Simulation summary

compound  symmetry  expt.  theory  remark  formation enthalpy [eV per atom]
In4Al2As5Sb  Cm  -  revTPSS  doubtful: it includes the strain energy of another functional's geometry  -0.19
PbGe2S3  P-3m1  -  PET-MAD-S 1.6 (machine-learned potential)  -  -0.33
MgTa3  Pm-3n  -  DFT (PBE)  -  0.33
Nb3NaK2Se9  P3m1  -  DFT (PBE)  -  -0.75
Pb3SO6  Cmcm  Pb3SO6 (phase not stated): formation enthalpy = -344 kcal/mol (298 K)  r²SCAN+rVV10  -  -1.48
TbNiSn4  Cmmm  -  DFT (PBE)  -  -0.35
LuFe6Ge3Si3  P-6m2  -  MS2  doubtful: it includes the strain energy of another functional's geometry  -0.39
ScTaO4 (scandium orthotantalate)  I-4m2  -  DFT (PBE)  -  -3.18
Cu3SSe2  P4/nmm  -  DFT (r2SCAN)  doubtful: it includes the strain energy of another functional's geometry  -0.12
GaFe2  Cmmm  -  DFT (PBEsol)  -  0.00
AlGa2As3  P3m1  -  MACE-MPA-0+D3(BJ) (machine-learned potential)  -  -0.36
W2CsC6  Fd-3m  -  DFT (PBEsol)  doubtful: it includes the strain energy of another functional's geometry  1.72
LiNbO3  C2/m  LiNbO3 (R3c): formation enthalpy = -1338 kJ/mol, or -2.774 eV/atom  DFT (LDA)  -  -2.89
AlGaAs2  P3m1  -  DFT (LDA)  doubtful: it includes the strain energy of another functional's geometry  -0.38
Sr2Pt5Cd5  P-6m2  -  SevenNet-l3i5 (machine-learned potential)  -  -0.51
GaB3N2As2  Pmm2  -  MACE-MPA-0 (machine-learned potential)  doubtful: it includes the strain energy of another functional's geometry  0.17